| compound | symmetry | theory | result |
|---|---|---|---|
| Mg2GaAl | C2/m | r²SCAN | unscreened plasma energy of free electrons 8.37 eV; least unscreened plasma energy over polarisations 7.85 eV; lowest plasmon 13.32 eV; plasmonic quality −ε1/ε2 at 633 nm 0.71; sunlight absorbed by an opaque piece 19 %; daylight through a 10 nm film 11 % |
| CaY2Ir2 | P4/mbm, No. 127 | r²SCAN | unscreened plasma energy of free electrons 3.09 eV; least unscreened plasma energy over polarisations 2.47 eV; lowest plasmon 9.64 eV; plasmonic quality −ε1/ε2 at 633 nm 0.11; sunlight absorbed by an opaque piece 43 %; daylight through a 10 nm film 28 % |
| Ca2MgIr2Sn3 | Cm | r²SCAN | unscreened plasma energy of free electrons 3.79 eV; least unscreened plasma energy over polarisations 2.93 eV; lowest plasmon 14.65 eV; sunlight absorbed by an opaque piece 46 %; daylight through a 10 nm film 35 %; width of hyperbolic range 0.00 eV |
| Ti2Zn | Cmcm, No. 63 | r²SCAN | unscreened plasma energy of free electrons 2.88 eV; least unscreened plasma energy over polarisations 1.44 eV; lowest plasmon 15.71 eV; sunlight absorbed by an opaque piece 43 %; daylight through a 10 nm film 20 %; width of hyperbolic range 0.00 eV |
| Au2SnAs | R-3m | r²SCAN | unscreened plasma energy of free electrons 7.69 eV; least unscreened plasma energy over polarisations 6.78 eV; lowest plasmon 10.27 eV; plasmonic quality −ε1/ε2 at 633 nm 1.2; sunlight absorbed by an opaque piece 19 %; daylight through a 10 nm film 16 % |
| Ca7Pt2Au2 | Imm2, No. 44 | r²SCAN | unscreened plasma energy of free electrons 3.09 eV; least unscreened plasma energy over polarisations 3.00 eV; lowest plasmon 10.59 eV; plasmonic quality −ε1/ε2 at 633 nm 1.0; sunlight absorbed by an opaque piece 38 %; daylight through a 10 nm film 45 % |
| La2Ni3As | Fmmm, No. 69 | r²SCAN | unscreened plasma energy of free electrons 2.25 eV; least unscreened plasma energy over polarisations 2.01 eV; lowest plasmon 13.04 eV; plasmonic quality −ε1/ε2 at 633 nm 0.30; sunlight absorbed by an opaque piece 42 %; daylight through a 10 nm film 27 % |
| Zr2Rh5In | Pbam, No. 55 | r²SCAN | unscreened plasma energy of free electrons 3.19 eV; least unscreened plasma energy over polarisations 2.82 eV; lowest plasmon 12.56 eV; sunlight absorbed by an opaque piece 45 %; daylight through a 10 nm film 14 %; width of hyperbolic range 0.00 eV |
| BaYPd8B2 | P6/mmm, No. 191 | r²SCAN | unscreened plasma energy of free electrons 3.42 eV; least unscreened plasma energy over polarisations 2.73 eV; lowest plasmon 5.66 eV; plasmonic quality −ε1/ε2 at 633 nm 0.06; sunlight absorbed by an opaque piece 42 %; daylight through a 10 nm film 24 % |
| MgTi4Rh5 | P4/mmm, No. 123 | r²SCAN | unscreened plasma energy of free electrons 4.21 eV; least unscreened plasma energy over polarisations 1.74 eV; lowest plasmon 11.51 eV; sunlight absorbed by an opaque piece 45 %; daylight through a 10 nm film 28 %; width of hyperbolic range 0.00 eV |
| CoB | Cmcm, No. 63 | r²SCAN | unscreened plasma energy of free electrons 3.41 eV; lowest plasmon 11.95 eV; sunlight absorbed by an opaque piece 48 %; daylight through a 10 nm film 19 %; mean interband ε2 from 800 to 2500 nm 23 |
| TaNi2Ru | I4/mmm, No. 139 | r²SCAN | unscreened plasma energy of free electrons 3.68 eV; least unscreened plasma energy over polarisations 3.59 eV; lowest plasmon 16.60 eV; sunlight absorbed by an opaque piece 40 %; daylight through a 10 nm film 13 %; width of hyperbolic range 0.00 eV |
| Sr2NiCuSb2 | P-6m2 | r²SCAN+rVV10 | unscreened plasma energy of free electrons 3.12 eV; least unscreened plasma energy over polarisations 0.53 eV; lowest plasmon 12.36 eV; sunlight absorbed by an opaque piece 60 %; daylight through a 10 nm film 44 %; width of hyperbolic range 0.18 eV |
| EuCo2Si2 | I4/mmm, No. 139 | r²SCAN | unscreened plasma energy of free electrons 3.53 eV; least unscreened plasma energy over polarisations 3.04 eV; lowest plasmon 16.27 eV; sunlight absorbed by an opaque piece 48 %; daylight through a 10 nm film 37 %; width of hyperbolic range 0.00 eV |
| YRh4Sn6 | I-42m, No. 121 | r²SCAN | unscreened plasma energy of free electrons 2.97 eV; least unscreened plasma energy over polarisations 2.51 eV; lowest plasmon 14.65 eV; sunlight absorbed by an opaque piece 52 %; daylight through a 10 nm film 21 %; width of hyperbolic range 0.00 eV |
| ordered SrAg2Sn0.5Ge1.5 | P-4m2, No. 115 | r²SCAN | unscreened plasma energy of free electrons 5.06 eV; least unscreened plasma energy over polarisations 4.37 eV; lowest plasmon 12.50 eV; plasmonic quality −ε1/ε2 at 633 nm 1.0; sunlight absorbed by an opaque piece 35 %; daylight through a 10 nm film 56 % |
| ZrNi2Zn | P63/mmc, No. 194 | r²SCAN | unscreened plasma energy of free electrons 4.50 eV; lowest plasmon 14.39 eV; plasmonic quality −ε1/ε2 at 633 nm 0.20; sunlight absorbed by an opaque piece 41 %; daylight through a 10 nm film 30 %; width of hyperbolic range 0.00 eV |
| HfVW | Imma, No. 74 | r²SCAN | unscreened plasma energy of free electrons 4.05 eV; least unscreened plasma energy over polarisations 3.59 eV; lowest plasmon 9.70 eV; sunlight absorbed by an opaque piece 38 %; daylight through a 10 nm film 12 %; width of hyperbolic range 0.00 eV |
| CuAu2Ga2 | Cmc21, No. 36 | r²SCAN | unscreened plasma energy of free electrons 5.78 eV; least unscreened plasma energy over polarisations 4.22 eV; lowest plasmon 13.20 eV; plasmonic quality −ε1/ε2 at 633 nm 0.51; sunlight absorbed by an opaque piece 28 %; daylight through a 10 nm film 19 % |
| Sr2ScPd4Sb3 | P-4m2, No. 115 | r²SCAN | unscreened plasma energy of free electrons 3.15 eV; least unscreened plasma energy over polarisations 2.60 eV; lowest plasmon 13.00 eV; sunlight absorbed by an opaque piece 51 %; daylight through a 10 nm film 42 %; width of hyperbolic range 0.00 eV |
| ScMgZn17 | R3m, No. 160 | r²SCAN | unscreened plasma energy of free electrons 4.26 eV; lowest plasmon 12.37 eV; plasmonic quality −ε1/ε2 at 633 nm 0.11; sunlight absorbed by an opaque piece 28 %; daylight through a 10 nm film 10 %; width of hyperbolic range 0.00 eV |
| Hf2RhPd | C2/m, No. 12 | r²SCAN | unscreened plasma energy of free electrons 3.90 eV; least unscreened plasma energy over polarisations 3.49 eV; lowest plasmon 12.94 eV; sunlight absorbed by an opaque piece 43 %; daylight through a 10 nm film 25 %; width of hyperbolic range 0.00 eV |
| BaRh2IrGa4 | R-3m, No. 166 | r²SCAN | unscreened plasma energy of free electrons 3.96 eV; least unscreened plasma energy over polarisations 1.49 eV; lowest plasmon 12.70 eV; sunlight absorbed by an opaque piece 47 %; daylight through a 10 nm film 31 %; width of hyperbolic range 0.00 eV |
| Mg4NbRh5 | P4/mmm | r²SCAN | unscreened plasma energy of free electrons 4.00 eV; least unscreened plasma energy over polarisations 3.30 eV; lowest plasmon 14.68 eV; plasmonic quality −ε1/ε2 at 633 nm 0.11; sunlight absorbed by an opaque piece 39 %; daylight through a 10 nm film 26 % |